First-principles data

With r²SCAN+rVV10//rev-vdW-DF2, we obtain for SiI_ads → I_ads + Si_ads on Si-precovered Mo(110), with 16.9 × 10^14 Si atoms/cm² already on the surface (periodic surface cell of 1.12 square nanometres) (remark: the same calculation in rev-vdW-DF2 missed its lab check on clean surfaces' barriers; the barrier may be too high, as the path starts above the reactants' lowest state; the saddle has no imaginary mode on a rigid slab) a reverse Ea relative to isolated adsorbed products of 0.31 eV.

With DFT (r2SCAN), we obtain for an O atom (bonded to 1 In, 1 Ga and 1 Zn; 3.54 Å from the defect) at interstitial H (charge +1; as a hydroxyl; nearest metals Zn at 2.5 Å, In at 2.7 Å, Ga at 3.2 Å, Ga at 3.4 Å and Zn at 3.5 Å) in low-density amorphous InGaZnO₄ (5.24 g/cm³) (remark: not checked against measurements; a learned potential made the glass; without the cell's charged background, about 0.2 eV higher per unit of positive charge; with the core hole its sign may differ) an O 1s XPS binding energy shift (initial-state approximation) referenced to the mean of all O sites in the defect-free film of -0.01 eV and a change in the atom's initial-state O 1s binding energy on introducing the defect of 0.12 eV.